rev-vdW-DF2 run on CH3CH(CH3)OH(ad) → CH3CH(CH3)O(ad) + H(ad) on Cp/Ir(111) (Cp precoverage 1.9 × 10¹⁴ cm⁻²), surface cell area 1.61 nm² (remark: this method missed its lab check on clean surfaces' barriers; the layer has a lower arrangement that the search missed; any barrier to entering the layer is left out) finished: Ea,app (from the gas-phase reactant) = -0.09 eV
r2SCAN+rVV10//rev-vdW-DF2 run on the reaction MoO2I2* → MoO2I* + I* on Mo(110) precovered with 14.3 Zn per nm², 1.12 nm² cell (remark: the same calculation in rev-vdW-DF2 missed its lab check on clean surfaces' barriers) finished: Ea,app (from the gas-phase reactant) = -2.18 eV, change in transition-state energy from the clean surface, with both energies relative to the gas = 4.44 eV
r2SCAN+rVV10//rev-vdW-DF2 run on elementary step WF6* → WF5* + F* on the Si termination of tetragonal WSi2(112) at 7.2 nm⁻² H precoverage, surface cell area 1.24 nm² (remark: the same calculation in rev-vdW-DF2 missed its lab check on clean surfaces' barriers; the layer rearranges into a higher form than its reference, and a lower one may exist; any barrier to entering the layer is left out; only an estimate, as no saddle converged) finished: Ea,app (from the gas-phase reactant) = -0.50 eV
RPBE//rev-vdW-DF2 run on elementary step cyclo[C(CH3)CH2CH2CH2CH]* → cyclo[C(CH3)CH2CH2CHCH]* + H* on the Hf/N-terminated HfN(100) surface finished: Ea,app (from the gas-phase reactant) = 1.08 eV
r2SCAN+rVV10//rev-vdW-DF2 run on reaction chd* → cyclo[CH2CHCHCHCHCH]* + H* on Ru(0001) precovered with 1.3 hfac per nm², 1.59 nm² cell, chd: 1,3-cyclohexadiene, hfac: hexafluoroacetylacetonate (remark: the same calculation in rev-vdW-DF2 missed its lab check on clean surfaces' barriers; any barrier to entering the layer is left out) finished: Ea,app (from the gas-phase reactant) = -3.06 eV
r2SCAN+rVV10//rev-vdW-DF2 run on elementary step SiH3N(CH3)2(ads) → SiH2N(CH3)2(ads) + H(ads) on CO-precovered (5.7 nm⁻²) δ-Ni2Si(100) with Ni termination, indexed in the b < a < c setting, surface cell area 1.05 nm² (remark: the same calculation in rev-vdW-DF2 missed its lab check on clean surfaces' barriers; the layer rearranges into a higher form than its reference, and a lower one may exist) finished: Ea,app (from the gas-phase reactant) = -1.85 eV, change in transition-state energy from the clean surface, with both energies relative to the gas = 0.58 eV
RPBE//rev-vdW-DF2 run on the reaction NiCp2* → Ni(Cp)* + (Cp)* on Ni/Si-terminated NiSi(111) precovered with 3.9 I per nm², 1.54 nm² cell (remark: the layer rearranges into a higher form than its reference, and a lower one may exist; any barrier to entering the layer is left out; DFT didn't follow the whole path) finished: Ea,app (from the gas-phase reactant) = 2.14 eV
r2SCAN+rVV10//rev-vdW-DF2 run on the reaction SiH2Cl2* → SiHCl2* + H* on Si-terminated PtSi(011) (axes b < a < c) precovered with 17.7 Pt per nm², 1.58 nm² cell (remark: the same calculation in rev-vdW-DF2 missed its lab check on clean surfaces' barriers) finished: Ea,app (from the gas-phase reactant) = -0.80 eV
r2SCAN+rVV10//rev-vdW-DF2 run on the reaction Co(CH2CHCH2)(CO)3* → Co(CO)3* + CH2CHCH2* on Si-terminated CoSi2(111) precovered with 6.1 Co per nm², 1.49 nm² cell (remark: the same calculation in rev-vdW-DF2 missed its lab check on clean surfaces' barriers; the barrier may be far too high, as the path may not begin at the reactant's lowest pose; may include the slab's own magnetism; a lower path, on which other bonds change too, may exist; only an estimate, as no saddle converged) finished: Ea,app (from the gas-phase reactant) = -1.69 eV
r2SCAN+rVV10//rev-vdW-DF2 run on CH3OH* dissociation to CH3O* + H* on CH2CHCH2/Rh(211) with 2.8 CH2CHCH2 species/nm², surface cell area 1.07 nm² (remark: the same calculation in rev-vdW-DF2 missed its lab check on clean surfaces' barriers; any barrier to entering the layer is left out; the slab's lower magnetic state isn't used) finished: Ea,app (from the gas-phase reactant) = -0.06 eV
rev-vdW-DF2 run on SiH3CH3* dissociation into SiH2CH3* and H* on Si-terminated TaSi2(10-12) with 17.7 preadsorbed Ta atoms per nm², surface cell area 1.53 nm² (remark: this method missed its lab check on clean surfaces' barriers; the layer has a lower arrangement that the search missed; further bonds break past the saddle) finished: Ea,app (from the gas-phase reactant) = -2.57 eV, change in transition-state energy from the clean surface, with both energies relative to the gas = -1.81 eV
rev-vdW-DF2 run on O loss from MoOCl4* to give MoCl4* and O* on the Si-terminated (110) facet of Mo3Si already carrying 8.9 Si adatoms per nm², surface cell area 1.35 nm² (remark: this method missed its lab check on clean surfaces' barriers; the surface itself rearranges; only an estimate, as no saddle converged) finished: Ea,app (from the gas-phase reactant) = -0.68 eV
r2SCAN+rVV10//rev-vdW-DF2 run on reaction RuCl4* → RuCl3* + Cl* on Ru/Si-terminated CsCl-type RuSi(110) precovered with 12.3 H per nm², surface cell area 0.97 nm² (remark: the same calculation in rev-vdW-DF2 missed its lab check on clean surfaces' barriers; the saddle has no imaginary mode on a rigid slab; the layer rearranges into a higher form than its reference, and a lower one may exist; may be bound too weakly, as this method favours another spin) finished: Ea,app (from the gas-phase reactant) = -1.97 eV, change in transition-state energy from the clean surface, with both energies relative to the gas = 2.28 eV
RPBE//rev-vdW-DF2 run on reaction Ni(tmeda)Cl2* → Ni(tmeda)Cl* + Cl* on Al/Ni-terminated NiAl(110) precovered with 7.3 CH3 per nm², 1.64 nm² cell, tmeda: tetramethylethylenediamine (remark: any barrier to entering the layer is left out; only an estimate, as no saddle converged; may be bound too weakly, as this method favours another spin) finished: Ea,app (from the gas-phase reactant) = 1.16 eV
RPBE//rev-vdW-DF2 run on the reaction SiH2I2* → SiH2I* + I* on Si-terminated NiSi2(111) precovered with 15.6 Si per nm², 1.15 nm² cell finished: Ea,app (from the gas-phase reactant) = 0.85 eV, change in transition-state energy from the clean surface, with both energies relative to the gas = 0.18 eV
rev-vdW-DF2 run on reaction AlCl3* → AlCl2* + Cl* on Al-terminated γ-TiAl(110) precovered with 6.6 I per nm², surface cell area 1.37 nm² (remark: this method missed its lab check on clean surfaces' barriers; the barrier may be far too high, as the path may not begin at the reactant's lowest pose; the surface itself rearranges; may include a further rebuilding of the surface; any barrier to entering the layer is left out) finished: Ea,app (from the gas-phase reactant) = 0.07 eV